DFT results

formula & case & method & remark & result \\
\hline
a-InGaZnO$_4$ (low density, 5.53 g/cc) & H atom (neighbours In at 1.78 Å (which has 3 O); nearest O at 2.73 and 2.77 Å) at an O vacancy with one H 2.6 Å away (charge 0; as H on metal; the missing O was bonded to 4 In; the metals nearest to the vacant site are In at 2.1 Å, In at 2.2 Å, In at 2.6 Å, In at 2.7 Å and Ga at 3.6 Å) & HSE06 on r2SCAN geometries & a learned potential made the glass; this form is never the stable one in HSE06 & local s spin magnetization inside the PAW sphere 0.017 electrons \\
a-In–Ga–Zn–O with cation ratio In:Ga:Zn = 1:1:2 & In atom (neighbours O at 2.07, 2.15, 2.18, 2.22, 2.23 and 2.33 Å; nearest metal Zn at 2.99 Å; 4.77 Å from the defect) at an O vacancy holding one H (charge 0; as H on metal; the missing O was bonded to 2 In and 2 Zn; nearest metals In at 2.0 Å, Zn at 2.1 Å, In at 2.2 Å, Zn at 2.2 Å and Zn at 3.5 Å) & HSE06 on r2SCAN geometries & a learned potential made the glass; this form is never the stable one in HSE06 & local s spin magnetization inside the PAW sphere 0.002 electrons; p spin population ρ$_p$ inside the atom's PAW sphere 0.000 electrons; atomic d spin population ρ$_d$ within the PAW radius 0.000 electrons \\
a-In–Ga–Zn–O with cation ratio In:Ga:Zn = 1:1:4 & H atom (neighbours Zn at 1.60 Å (which has 3 O), Zn at 1.89 Å (4 O); nearest O at 2.78 and 2.78 Å) at an O vacancy holding one H (charge 0; as H on metal; the missing O was bonded to 1 Ga and 2 Zn; nearest metals Zn at 1.7 Å, Ga at 1.8 Å, Zn at 2.1 Å, Zn at 3.1 Å and Zn at 3.2 Å) & r²SCAN & a learned potential made the glass; it may ionize in a larger cell; this form is never the stable one in HSE06 & local s spin magnetization inside the PAW sphere 0.038 electrons \\
amorphous Ga-Zn-O with Ga:Zn = 2:1 & Ga atom (neighbours O at 1.82, 1.84, 1.88 and 1.89 Å; nearest metal Ga at 2.94 Å; 4.28 Å from the defect) at an O vacancy holding one H (charge 0; as H on metal; the missing O was bonded to 2 Ga and 1 Zn; nearest metals Ga at 1.8 Å, Ga at 2.0 Å, Zn at 2.4 Å, Ga at 3.6 Å and Ga at 3.6 Å) & r²SCAN & a learned potential made the glass; it may ionize in a larger cell; this form is never the stable one in HSE06 & local s spin magnetization inside the PAW sphere 0.005 electrons; p spin population ρ$_p$ inside the atom's PAW sphere 0.004 electrons; atomic d spin population ρ$_d$ within the PAW radius 0.001 electrons \\
amorphous Ga-Zn-O with Ga:Zn = 5:1 & Ga atom (neighbours O at 1.87, 1.88, 1.90, 1.95 and 2.18 Å; nearest metal Ga at 2.91 Å; 6.79 Å from the defect) at an O vacancy (charge +1; the missing O was bonded to 4 Ga; nearest metals Ga at 1.8 Å, Ga at 2.0 Å, Ga at 2.2 Å, Ga at 2.4 Å and Ga at 3.0 Å) & LAK on r2SCAN geometries & a learned potential made the glass; this form is never the stable one in HSE06 & local s spin magnetization inside the PAW sphere 0.005 electrons; p spin population ρ$_p$ inside the atom's PAW sphere 0.003 electrons; atomic d spin population ρ$_d$ within the PAW radius 0.001 electrons \\